## N2H4 adsorbed on the (10-15) surface of Ru precovered with 1.2 chd per nm², 1.69 nm² cell, chd: 1,3-cyclohexadiene
r2SCAN+rVV10//rev-vdW-DF2 results
remark: the same calculation in rev-vdW-DF2 missed its lab check on clean surfaces; the clean surface's cell may differ in width
shift in adsorption energy vs. the clean surface (positive if weaker): 0.47 eV